SiO2 [P-1] / HSE / calculated band gap: 7.41 eV [experimental value: SiO2 (quartz, P3121): band gap = 9.0 eV (approximate)]
La2O2Te [I4/mmm, tetragonal] / r²SCAN / magnetic moment: 0.00 μB per atom
Cs2PbTe2 [Ibam] / r²SCAN / volume per atom: 51.6 Å³/atom
PbMgF6 [R-3, rhombohedral] / r²SCAN / heat of formation: -2.76 eV/atom
Tl2Ti4O9 [P-1, triclinic] / r2SCAN+rVV10 / magnetic moment: 0.00 μB per atom
ordered Sr0.5Ca0.5HfO3 [Pmc21, orthorhombic] / r2SCAN+rVV10 / density: 7.37 g/cm^3 / formation energy ΔEcp relative to the most competing phases: 10 meV/atom / atomisation energy per atom: 7.17 eV/atom
NaAlGeTe4 [I-4, tetragonal] / DD-RSH-CAM with spin-orbit coupling / calculated band gap: 1.81 eV
ordered ZnTe0.5S0.5 [Cm, monoclinic], (010) facet / r²SCAN / surface formation energy: 0.33 J m⁻²
BaSi2O2N2 [Pbcn, orthorhombic], (100) facet, against: ZnO / r²SCAN / semilocal ionization energy: 2.56 eV / χ (semilocal DFT): -0.96 eV
Ni6Cu3Ga2Si [I4/mmm, tetragonal] / r²SCAN / density: 8.84 g/cm^3 / formation energy ΔEcp relative to the most competing phases: 14 meV/atom / atomisation energy per atom: 4.46 eV/atom / density of states at the Fermi energy: 0.34 per eV per atom
W3Ni4Pd4 [C2/m] / r²SCAN / magnetic moment: 0.00 μB per atom
MgBeI4 [I222], (010) surface / r2SCAN+rVV10 / surface formation energy: 0.11 J m⁻²